{"formula": "CuMn₂Br₆", "sg": "Ibam, #72", "xc": "r2SCAN+U+rVV10", "formation energy [eV/atom]": -0.87}
{"formula": "LaRhIn₅", "sg": "P4/mmm, #123", "xc": "r²SCAN", "formation energy [eV/atom]": -0.58}
{"formula": "Zr₅NiZn₄", "sg": "P4/mmm, #123", "xc": "r²SCAN", "formation energy [eV/atom]": -0.31}
{"formula": "Gd₂AsBr₂", "sg": "P3̄m1, #164", "xc": "r2SCAN+rVV10", "formation energy [eV/atom]": -1.93}
{"formula": "Zr2MnIn", "sg": "Pmma", "xc": "r²SCAN", "formation energy [eV/atom]": -0.20}
{"formula": "Ca₃AgHf₃F₂₀", "sg": "P6₃/m, #176", "xc": "r²SCAN", "formation energy [eV/atom]": -3.84}
{"formula": "Ba₆Au₃N₂", "sg": "I4/mmm, #139", "xc": "r²SCAN", "formation energy [eV/atom]": -0.63}
{"formula": "Ni₅CuZn₆", "sg": "Cmmm, #65", "xc": "r²SCAN", "formation energy [eV/atom]": -0.21}